DFT results

cubic H6 Mn1 Rb2 [No. 225] by HSE → computed minimum direct band gap 4.51 eV
tetragonal Re1 Ti1 W1 [No. 107] by r2SCAN+rVV10 → heat of formation -0.32 eV/atom
GaTiSbO6 [P42nm] by r²SCAN → density ρ 5.81 g/cc, energy above the convex hull of competing phases 12 meV per atom, crystal binding energy relative to isolated atoms 5.31 eV/atom
MgHf4N5 [I4/m], (310) surface by r²SCAN → surface energy γ 1.66 J/m²
Li2PtSb [F-43m] by r2SCAN+rVV10 → density ρ 8.85 g/cc, energy above the convex hull of competing phases -24 meV per atom, crystal binding energy relative to isolated atoms 3.75 eV/atom, electronic DOS g(EF) 0.30 per eV per atom
cubic Cd1 Co3 N1 [No. 221] by r²SCAN → heat of formation 0.07 eV/atom
RbTiTaO5 [Pnma] by r²SCAN → magnetic moment 0.00 μB/atom
Ruddlesden-Popper Sr2TiO4 [I4/mmm] by r²SCAN → ⟨γ⟩_Wulff 0.957 J/m², surface area fraction of the dominant form on the equilibrium crystal shape 38 %, flatness of the Wulff polyhedron 1.25, elongation of the Wulff shape 1, particle sphericity from the Wulff construction 0.88, formation energy of a 5-nanometer particle -3.235 eV/atom